LuRhF6 (#225); r2SCAN + SOC; r2SCAN band gap with spin-orbit coupling: 2.39 eV
C16H14O2 (#4); r2SCAN + SOC; r2SCAN band gap with spin-orbit coupling: 3.11 eV
CsHgBr (Fmmm); r2SCAN + SOC; r2SCAN band gap with spin-orbit coupling: 0.99 eV
SrAs (#61); r2SCAN + SOC; r2SCAN band gap with spin-orbit coupling: 0.91 eV
Y6MgSn2S14 (#143); r2SCAN + SOC; r2SCAN band gap with spin-orbit coupling: 2.24 eV
Hf3Pd3Sb4 (#220); r2SCAN + SOC; r2SCAN band gap with spin-orbit coupling: 0.78 eV
K3Cu3P2 (#166); r2SCAN + SOC; r2SCAN band gap with spin-orbit coupling: 1.44 eV
CsPaI6 (#166); r2SCAN + SOC; r2SCAN band gap with spin-orbit coupling: 1.10 eV
C4H6O3 (#14); r2SCAN + SOC; r2SCAN band gap with spin-orbit coupling: 6.53 eV
Ba4Lu6O13 (#45); r2SCAN + SOC; r2SCAN band gap with spin-orbit coupling: 2.39 eV
C3H4N6O (P21/c); r2SCAN + SOC; r2SCAN band gap with spin-orbit coupling: 2.97 eV
SrCaMg30O32 (#123); r2SCAN + SOC; r2SCAN band gap with spin-orbit coupling: 5.32 eV
Rb2CdBr2Cl2 (#139); r2SCAN + SOC; r2SCAN band gap with spin-orbit coupling: 3.39 eV
TlBH4 (#216); r2SCAN + SOC; r2SCAN band gap with spin-orbit coupling: 3.87 eV
YScGe2O7 (#5); r2SCAN + SOC; r2SCAN band gap with spin-orbit coupling: 4.82 eV
Zn2Pt3O8 (#12); r2SCAN + SOC; r2SCAN band gap with spin-orbit coupling: 1.56 eV
LiNbFeSi (#216); r2SCAN + SOC; r2SCAN band gap with spin-orbit coupling: 0.70 eV
MgB4O7 (#63); r2SCAN + SOC; r2SCAN band gap with spin-orbit coupling: 7.67 eV
C2H8AgAsF6N2 (#62); r2SCAN + SOC; r2SCAN band gap with spin-orbit coupling: 2.96 eV
HgC4N2H4Br2 (#74); r2SCAN + SOC; r2SCAN band gap with spin-orbit coupling: 2.13 eV
Ca4Ti4GeSi3O20 (P1); r2SCAN + SOC; r2SCAN band gap with spin-orbit coupling: 3.40 eV
Rb2NaLiS2 (#72); r2SCAN + SOC; r2SCAN band gap with spin-orbit coupling: 3.24 eV
Lu2MoO6 (#142); r2SCAN + SOC; r2SCAN band gap with spin-orbit coupling: 2.36 eV
Li3ReH6 (Cmc21); r2SCAN + SOC; r2SCAN band gap with spin-orbit coupling: 1.76 eV